Computed values

Formula & Space group & Case & Functional & Remark & Result \\
\hline
sodium hydrogen phosphoramidate & P63 & vacant H site (VH) & r2SCAN with HSE06 band edges & - & (1+/0) CTL above the VBM 1.28 eV; donor ionization energy (1+/0) 5.79 eV; acceptor ionization energy (0/1-) 2.32 eV; (0/1-) CTL below the CBM 4.75 eV \\
(100) Ca2ZnSbN surface & P4/mmm & terminated by a half layer of CaSb, with CaZnN beneath & r2SCAN & - & outward shift δz of outer Ca atoms with respect to mid-slab -0.08 Å; outward shift δz of outer Sb atoms with respect to mid-slab 0.06 Å \\
Cu2MgO4 & I41/a & F substituting for O (FO), in equilibrium with the phases into which the crystal would decompose & r2SCAN with HSE06 band edges & further charges may be stable & defect formation energy of the +1 charge state for EF at the valence band edge -0.27 eV \\
bixbyite indium sesquioxide & Ia-3 & As substituting for O (AsO) & r2SCAN with HSE06 band edges & further charges may be stable & (3+/1+) CTL above the VBM 1.97 eV; (3+/1+) CTL below the CBM 0.63 eV \\
Nb3Te0.25Sb0.75 & Pm-3n & randomly mixed alloy & r2SCAN & - & formation energy from the elements -0.34 eV/atom \\
Sc3Mg2In & P-3m1 & Pd at infinite dilution & r2SCAN & it replaces In & solution energy at the solubility limit 0.35 eV; solute-induced volume change -10.7 Å³ per solute atom \\
Ba4N2F & R-3m & - & r2SCAN+rVV10 & - & formation energy from the elements -1.43 eV/atom \\
(110) Cu2ZnSiSeS3 surface & Cm & terminated by a half layer of Zn, with Se beneath, from the bulk band edges & HSE06 & - & IP 5.50 eV \\